DFT results

Q: What does r2SCAN shifted to the HSE06 gap give for perovskite NaZnF3?
A: The onset of direct absorption at 1 per μm is 8.08 eV, the theoretical onset above band gap is 1.69 eV, the onset of direct absorption at 10 per μm is 8.37 eV, the direct absorption at 589 nm is 0.00 per μm and the efficiency of an ideal solar cell 0.5 μm thick by direct absorption is 0.0 %.

Q: What does r2SCAN shifted to the HSE06 gap give for Cu3B6O12·H2O (Fdd2)?
A: The onset of direct absorption at 1 per μm is 4.07 eV, the theoretical onset above band gap is 0.14 eV, the onset of direct absorption at 10 per μm is 4.22 eV, the direct absorption at 589 nm is 0.00 per μm and the efficiency of an ideal solar cell 0.5 μm thick by direct absorption is 0.0 %.

Q: What does r2SCAN+U shifted to the HSE06 gap give for the copper manganese chloride Cu2MnCl4 (#65)?
A: The onset of direct absorption at 1 per μm is 3.45 eV, the theoretical onset above band gap is 0.16 eV, the onset of direct absorption at 10 per μm is 4.23 eV, the direct absorption at 589 nm is 0.00 per μm and the efficiency of an ideal solar cell 0.5 μm thick by direct absorption is 1.4 %.

Task: estimate the r2SCAN shifted to the HSE06 gap result for LiZnAsS4 (#82).
Answer: onset of direct absorption at 1 per μm 3.50 eV, theoretical onset above band gap 0.38 eV, onset of direct absorption at 10 per μm 3.68 eV, direct absorption at 589 nm 0.00 per μm and efficiency of an ideal solar cell 0.5 μm thick by direct absorption 1.2 %

Task: estimate the r2SCAN shifted to the HSE06 gap result for Ac(CN2)I (#11).
Answer: onset of direct absorption at 1 per μm 4.50 eV, theoretical onset above band gap 0.73 eV, onset of direct absorption at 10 per μm 4.93 eV, direct absorption at 589 nm 0.00 per μm and efficiency of an ideal solar cell 0.5 μm thick by direct absorption 0.0 %

Q: What does r2SCAN shifted to the HSE06 gap give for the hafnium fluoride HfF4 (#15)?
A: The onset of direct absorption at 1 per μm is 8.41 eV, the theoretical onset above band gap is 0.62 eV, the onset of direct absorption at 10 per μm is 9.10 eV, the direct absorption at 589 nm is 0.00 per μm and the efficiency of an ideal solar cell 0.5 μm thick by direct absorption is 0.0 %.

Task: estimate the r2SCAN shifted to the HSE06 gap result for Cs2RbCo(CN)6 (#14).
Answer: onset of direct absorption at 1 per μm 6.98 eV, theoretical onset above band gap 0.06 eV, onset of direct absorption at 10 per μm 7.79 eV, direct absorption at 589 nm 0.00 per μm and efficiency of an ideal solar cell 0.5 μm thick by direct absorption 0.0 %

Q: What does r2SCAN+U shifted to the HSE06 gap give for MgMnO(PO4) (#9)?
A: The onset of direct absorption at 1 per μm is 3.62 eV, the theoretical onset above band gap is 0.63 eV, the onset of direct absorption at 10 per μm is 4.28 eV, the direct absorption at 589 nm is 0.00 per μm and the efficiency of an ideal solar cell 0.5 μm thick by direct absorption is 0.8 %.

Task: estimate the r2SCAN shifted to the HSE06 gap result for ordered LiBr0.5Cl0.5 (#115).
Answer: onset of direct absorption at 1 per μm 6.49 eV, theoretical onset above band gap 0.04 eV, onset of direct absorption at 10 per μm 7.24 eV, direct absorption at 589 nm 0.00 per μm and efficiency of an ideal solar cell 0.5 μm thick by direct absorption 0.0 %

Q: What does r2SCAN shifted to the HSE06 gap give for La3PuO4Cl4 (#25)?
A: The onset of direct absorption at 1 per μm is 3.72 eV, the theoretical onset above band gap is 0.51 eV, the onset of direct absorption at 10 per μm is 6.49 eV, the direct absorption at 589 nm is 0.00 per μm and the efficiency of an ideal solar cell 0.5 μm thick by direct absorption is 0.9 %.

Q: What does r2SCAN+U shifted to the HSE06 gap give for NaFe(PO4)F (#60)?
A: The onset of direct absorption at 1 per μm is 3.79 eV, the theoretical onset above band gap is 0.01 eV, the onset of direct absorption at 10 per μm is 4.00 eV, the direct absorption at 589 nm is 0.00 per μm and the efficiency of an ideal solar cell 0.5 μm thick by direct absorption is 0.3 %.

Task: estimate the r2SCAN+rVV10 shifted to the HSE06 gap result for the cadmium gallium chloride Cd3Ga2Cl8 (#12).
Answer: onset of direct absorption at 1 per μm 4.06 eV, theoretical onset above band gap 0.49 eV, onset of direct absorption at 10 per μm 4.23 eV, direct absorption at 589 nm 0.00 per μm and efficiency of an ideal solar cell 0.5 μm thick by direct absorption 0.0 %

Task: estimate the r2SCAN+rVV10 shifted to the HSE06 gap result for C7H7N3O6 (#2).
Answer: onset of direct absorption at 1 per μm 3.42 eV, theoretical onset above band gap 0.02 eV, onset of direct absorption at 10 per μm 3.57 eV, direct absorption at 589 nm 0.00 per μm and efficiency of an ideal solar cell 0.5 μm thick by direct absorption 1.6 %

Task: estimate the r2SCAN shifted to the HSE06 gap + SOC result for C12H12BIN8Pb (P-1).
Answer: onset of direct absorption at 1 per μm 4.10 eV, theoretical onset above band gap 0.05 eV, onset of direct absorption at 10 per μm 4.32 eV, direct absorption at 589 nm 0.00 per μm and efficiency of an ideal solar cell 0.5 μm thick by direct absorption 0.0 %

Task: estimate the r2SCAN+rVV10 shifted to the HSE06 gap result for C5H10ClNO (#19).
Answer: onset of direct absorption at 1 per μm 5.96 eV, theoretical onset above band gap 0.07 eV, onset of direct absorption at 10 per μm 6.03 eV, direct absorption at 589 nm 0.00 per μm and efficiency of an ideal solar cell 0.5 μm thick by direct absorption 0.0 %

Q: What does r2SCAN shifted to the HSE06 gap give for the sodium indium sulfide Na5InS4 (#11)?
A: The onset of direct absorption at 1 per μm is 3.14 eV, the theoretical onset above band gap is 0.08 eV, the onset of direct absorption at 10 per μm is 3.94 eV, the direct absorption at 589 nm is 0.00 per μm and the efficiency of an ideal solar cell 0.5 μm thick by direct absorption is 3.2 %.